First-principles data

Co1 Pt1 in No. 221; MEAM (force field) (remark: without LO-TO splitting); highest phonon wavenumber at q = 0 (without LO–TO splitting): 302 cm-1
ordered Ge₀.₇₅Si₀.₂₅ in No. 164; PBEsol; cell parameter a: 3.967 Å; c: 12.99 Å; mass per unit volume: 4.612 g/cm3; mean NN distance: 2.411 Å
KCo2SbAs in I4mm, -2.25% uniaxial strain along [001], other dimensions held; LDA; density of states within about 0.2 eV of the Fermi energy: 0.434 states/eV per atom
ordered Ge₀.₅Si₀.₅O₂ in No. 5, uniaxial strain ε = +2.4% along [100]; PBE; cell parameter a: 9.226 Å; b lattice parameter: 5.095 Å; c: 8.455 Å; mass per unit volume: 2.754 g/cm3; mean NN distance: 1.684 Å; shortest O–X distance (X in the first shell): 1.624 Å